rock-salt magnesium oxide, Ga-Ga pair (Ga_Mg–Ga_Mg), energetically preferred configuration in each charge state by r2SCAN (remark: the pair may not be bound; not checked against measurements) → (2+/0) level relative to the valence band maximum 4.49 eV, ∂(ε(+2/0) − E_VBM)/∂P 36 meV/GPa, pressure coefficient of the depth of the (+2/0) charge transition level below the conduction band edge 25 meV/GPa
an O vacancy with added N near the interface of amorphous SiO2 on amorphous InGaZnO4, 2.2 Å into the amorphous InGaZnO4 from interface 1 by HSE06 (remark: one site in one model; shallow levels aren't counted; the passivant doesn't stay bonded at the defect; includes a wider rearrangement of the stack; a more oxidized form may be more stable) → stable charge state at the VBM of amorphous InGaZnO₄ 5 e
wurtzite GaN [P63mc], Mn on Ga's site next to Sc on Ga's site, charge +2, spin 1, about Cs symmetry, nucleus: Ga with 4 N at 1.92 to 2.04 Å, 3.18 Å from the atom with the most spin, mean of 2 alike by PBEsol on HSE06 geometries (remark: the isotropic part lacks core polarization) → ⁶⁹Ga isotropic hyperfine coupling 25.6 MHz, ⁶⁹Ga anisotropic hyperfine parameter b (A∥ = a + 2b) 2.59 MHz
IGZO (InGaZnO₄) [No. 10], Co at the Ga position (Co_Ga), Ga and Zn ordered in rows, charge -1, spin 3/2, about Cs symmetry, nucleus: Co with 5 O at 2.00 to 2.26 Å, part of the defect and with the most spin by HSE06 (remark: transition-metal guests' couplings missed their lab check; the orbital term is left out, and may be large) → ⁵⁹Co principal A value of smallest magnitude -144 MHz, ⁵⁹Co principal hyperfine coupling constant (second largest in magnitude) -146 MHz, largest-magnitude principal value of the ⁵⁹Co hyperfine tensor -182 MHz, core-polarisation part of A_iso(⁵⁹Co) -232 MHz
vanadium aluminum carbide (V₂AlC) [No. 194], vacancy-assisted Cd migration, Al-site substitutional–vacancy pair, vacancy also on the Al site by r2SCAN (remark: this method missed its lab check) → activation energy for diffusion with a frozen-in vacancy concentration 0.81 eV
the gas-phase protolysis NbH3F2 + H2 → NbH4F + HF by PW6B95-D3(BJ)//ωB97X-D3(BJ) (remark: the same calculation in ωB97M-V missed its lab check on transition metals' reaction enthalpies) → heat of reaction ΔH at 298 K 220.2 kJ mol⁻¹
amorphous Ga-Zn mixed oxide with a molar Ga-to-Zn ratio of 1:2, Zn atom (bonded to 4 O; 3.77 Å from the defect) (the higher in shift of 2 such) at an O vacancy with one H 3.8 Å away (charge -1; as H on metal; the missing O was bonded to 2 Ga and 1 Zn; the metals nearest to the vacant site are Zn at 1.7 Å, Ga at 1.8 Å, Zn at 2.1 Å, Zn at 2.4 Å and Zn at 2.8 Å) by r2SCAN (remark: not checked against measurements; a learned potential made the glass; metals trap two of the electrons, and in HSE06 such forms are almost never as stable as charge +1; without the cell's charged background, about 0.2 eV higher per unit of positive charge; with the core hole its sign may differ) → initial-state contribution to the Zn 1s binding energy shift from the average over Zn atoms in the defect-free film 0.22 eV, initial-state Zn 1s core-level binding energy shift relative to the same atom in the defect-free structure 0.16 eV
GeSe₂ (amorphous), reaction Se-Se + CH3OH → Se-OCH3 + H-Se of one molecule with one Se-Se bond, typical single bond, r = 2.35 Å, attacked Se (1 Se, 1 Ge), leaving Se (1 Se, 1 Ge, 97° to the bond) by r2SCAN+rVV10 (remark: barely checked against measurements; a learned potential made the glass; probably about 0.2 eV too low, to judge by coupled cluster on molecules; includes a lasting rearrangement of the glass) → relative TS energy ΔE_TS (w.r.t. the gas-phase reactant and guest-free glass) 2.08 eV
zinc-blende gallium arsenide, Si-Si pair (Si_As–Si_As), energetically preferred configuration in each charge state by DD-r2SCAN (remark: the pair may not be bound) → lowest eigenvalue of the elastic dipole tensor in charge state -2, with the Fermi level at the VBM (positive for lattice expansion) -0.3 eV, middle principal elastic dipole moment at charge -2, Fermi level at VBM (sign convention: positive expands the crystal) -0.2 eV, highest principal component of the elastic dipole tensor, P_max (charge state -2, Fermi level at the valence band maximum, positive for expansion of the host) -0.2 eV
Ir(C2H4)2Cp adsorbed on Ir(111) precovered with 3.7 NH per nm², 1.61 nm² of surface per periodic cell by optB88-vdW//rev-vdW-DF2 (remark: the same calculation in rev-vdW-DF2 missed its lab check on clean surfaces; the layer has a lower arrangement that the search missed; the search may have missed a lower arrangement of the layer) → formation energy (against Ir(C2H4)2Cp(g)) -1.10 eV
O_i point defect near the interface of a-HfO₂ on a-InGaZn₄O₇, 1.0 Å inside a-InGaZn₄O₇ from interface 2, coordinated by 2 O (q = +2) or by 2 Hf and 1 Zn (q = -2) by HISS (remark: one site in one model; the defect moves or rebonds away from this site; not converged with the cell's size; its depth differs with its charge; the same calculation in HSE06 missed its lab check) → disproportionation energy U_eff for 2 D^q → D^(q+1) + D^(q−1), q = 0 2.25 eV
baddeleyite (zirconium dioxide), Se at the O position (Se_O), 3-fold Zr-coordinated O site, mean distance 2.09 Å, total magnetic moment 0 μB for q = +4 and 1 μB for q = +3, metastable configuration for q = +4 by DD-r2SCAN (remark: it has rearranged away from the named sites; one charge is never the lowest (negative U); the host also self-traps holes; such values missed their lab check) → vertical optical emission energy, defect to valence band, charge +3 before capture 0.27 eV, vertical photoionisation energy for hole release from charge state +4 4.06 eV
a-Al₂O₃/a-SiO₂ stack, Al atom (bonded to 3 O at 1.72 to 1.97 Å and 1 Al at 2.57 Å; 2.6 Å from the defect's centre; 0.7 Å into the amorphous Al2O3 from the interface) at an O vacancy with added H (charge -1; 1.4 Å into the amorphous Al2O3 from the interface) in a stack by PBEsol ΔSCF on HSE06 geometries (remark: atoms' shifts narrowly missed their lab check; one small model of the interface; includes a wider rearrangement of the stack; the frozen core made Al's shifts 12% off in test molecules) → XPS binding-energy shift of Al 2p from the same atom's defect-free value -1.21 eV, Al 2p binding-energy shift excluding final-state screening, vs. the same atom with no defect -0.70 eV, final-state contribution to the Al 2p core-level shift relative to the same atom without the defect -0.51 eV
bare Ag(111), C atom (in C2H5; bonded to 2 H and C, and to Ag of the surface) of the adsorbed product of the step ZnEt2 → ZnEt* + Et*, coverage 0.87 per nm² by r2SCAN ΔSCF on r2SCAN+rVV10 geometries (remark: not checked against measurements; the product may have lower forms) → ΔBE (C 1s, adsorbate-free surface WF added) vs. C bonded to 3 H and C in DEZn gas -3.22 eV, initial-state part of the C 1s shift (relative to C bonded to 3 H and C in gaseous ZnEt2, after adding the adsorbate-free surface's work function) 0.70 eV, final-state (screening) part of the C 1s shift (relative to C bonded to 3 H and C in gaseous ZnEt2, after adding the adsorbate-free surface's work function) -3.92 eV
uncoated RuAl(110) substrate, ordered monolayer of the carboxylic acid C12H25NO2 (R-COOH → RCOO* + ½ H2, R = 11-aminoundecyl), grafting density 5.32 molecules/nm², 2 per simulation cell by rev-vdW-DF2 (remark: this kind of calculation missed its lab check; r2SCAN+rVV10's magnetism here may be an artefact; such changes were mostly too negative) → WF shift vs. uncoated substrate -1.93 eV
fluorine-modified reconstructed m-HfO₂(001), with O replaced by 2 F (0.9 per 100 Å²), recoil ejection of Hf from the surface, outward normal kick, Hf site with 5 Hf-O and 1 Hf-F bonds to the surface, 1.20 Å down from the uppermost atom, 1.06 nm² surface cell at 0 K by r2SCAN molecular dynamics (remark: not checked against measurements; may be off, as the trajectory didn't conserve energy well; from the kinematics of one elastic head-on hit from behind, so not a sputtering threshold) → minimum incident He ion energy to reach the recoil threshold 204 eV, minimum incident Ne ion energy to reach the recoil threshold 47.8 eV, minimum incident Ar ion energy to reach the recoil threshold 29.2 eV, minimum incident Kr ion energy to reach the recoil threshold 20.1 eV, minimum incident Xe ion energy to reach the recoil threshold 17.9 eV, minimum incident electron energy to transfer the threshold recoil energy 798 keV
gas-phase reaction InF3(py) → InF3 + pyridine, py: pyridine by a collision-limit estimate on ωB97M-V//PBE0-D3(BJ) (remark: not checked against measurements) → upper limit of log10 k∞ (k∞ in s⁻¹) at 200 °C 0.8, upper limit of log10 k∞ (k∞ in s⁻¹) at 300 °C 3.7, upper limit of log10 k∞ (k∞ in s⁻¹) at 400 °C 5.8
amorphous In-Ga mixed oxide with a molar In-to-Ga ratio of 1:5, Ga atom (bonded to 4 O; 2.87 Å from the defect) at interstitial H (charge -1; as H on metal; nearest metals Ga at 1.5 Å, Ga at 2.3 Å, Ga at 2.9 Å, Ga at 3.3 Å and In at 3.4 Å) by LAK on r2SCAN geometries (remark: such values missed their lab check; a learned potential made the glass; usually not the lowest form at this charge) → NQCC C_Q for Ga-71 -25.7 MHz
Si(110), with one H on each top Si atom, etch step (*Si)(*SiH)SiCl2 + HCl(g) → (*SiH)SiCl3 + *SiH (HCl breaking the Si-Si back bond; once the site has reacted with 1 HCl), 1.25 nm² cell by r2SCAN+rVV10 (remark: its k-points omit Γ, so the gap may be too wide; the group breaks off before the etchant binds) → calculated thin-slab energy gap at the reaction saddle point, taking surface states into account 0.81 eV
reaction in water in which H₂O₂ oxidizes the Si–C bond of Si(OSiH₃)₂(OH)-CH₃ (a molecular model of an organosilicate low-k material), multistep oxidation in 1 M etchant with 3 extra explicit solvent waters by r2SCAN-D4/SMD//B3LYP-D4 (remark: this method missed its lab check; in ωB97M-V/SMD it lies below a neighboring minimum, so is no barrier from that side) → G(TS1) − ΣG(isolated reactants) at 25 °C (Si–O bond formation and 2 H transfers) 79.2 kJ mol⁻¹
amorphous multicomponent oxide with In, Ga and Zn cations in a mole ratio of 3:2:1, Zn atom (bonded to 4 O; 2.76 Å from the defect) at an O vacancy holding one H (charge -1; as H on metal; the missing O was bonded to 2 In and 2 Ga; nearest metals Ga at 1.6 Å, In at 2.1 Å, Ga at 2.2 Å, In at 2.8 Å and Zn at 3.4 Å) by LAK on r2SCAN geometries (remark: such values missed their lab check; a learned potential made the glass; it may ionize in a larger cell; metals trap two of the electrons, and in HSE06 such forms are almost never as stable as charge +1) → nuclear quadrupole coupling constant C_Q of ⁶⁷Zn 11.1 MHz
gaseous Ru(vtms)(CO)4⁻, doublet, anion of: tetracarbonyl(vinyltrimethylsilane)ruthenium by ωB97X-D3(BJ) → smallest ruthenium–carbon internuclear separation (central atom to ligand) 1.898 Å, maximum Ru–C distance (central atom to ligand) 2.196 Å, smallest ∠(C–Ru–C) 85 deg, widest C–Ru–C angle 178 deg, smallest C-Ru-vtms angle 84 degrees, largest C-Ru-vtms angle 126 degrees
β-Si3N4(0001) with 6.0 NH2 and 6.0 NH per nm², reaction N-Al(NH2)(OiPr)* + NH3 → N-Al(NH2)2* + iPrOH (co-reactant's ligand exchange; following N-H* + AlMe2(OiPr) → N-AlMe(OiPr)* + CH4 and then N-AlMe(OiPr)* + NH3 → N-Al(NH2)(OiPr)* + CH4; the grafted Al is bonded to one N and two NH2 of the surface), 1.50 nm² cell by HSE06-D3(BJ)//r2SCAN+rVV10 (remark: r2SCAN+rVV10 missed its lab check on barriers) → energy of the transition state with respect to the infinitely separated reactants 1.02 eV, backward activation energy from the adsorbed product complex 0.86 eV
α-cristobalite SiO2(101) with 4.9 single silanols per nm², reaction O-H* + BF3 → O-BF2* + HF (first ligand exchange), 1.63 nm² cell by r2SCAN+rVV10 → calculated thin-slab E_g including surface states prior to reaction 6.71 eV, calculated E_LUMO − E_HOMO of the thin slab in the TS configuration (surface states counted) 6.61 eV, calculated band gap of the thin slab after the reaction step (surface states included, any gas-phase product removed) 6.76 eV